| formula | method | remark | minimum bond length from adsorbed-species phosphorus to surface molybdenum [Å] | intra-adsorbate Mo–F bond length [Å] | intra-adsorbate Mo–P bond length [Å] |
|---|---|---|---|---|---|
| Mo(NH2)(PF3) adsorbed on Mo/N-terminated β-Mo2N(001) | rev-vdW-DF2 | some starts fell apart, so it may be short-lived | 2.24 | 2.25 | 2.72 |